| Compound | Space group | System | Functional | Remark | Surface energy γ [J/m^2] |
|---|---|---|---|---|---|
| TiNi$_4$Al$_5$(110) slab | P4/mmm | 8.1 Å thick layer | MEAM (force field) | - | 1.58 |
| zircon-type YbVO$_4$(100) slab | - | 7.0 Å thick layer | DFT (r2SCAN) | doubtful: the reference from which the result counts may be unsound | 0.54 |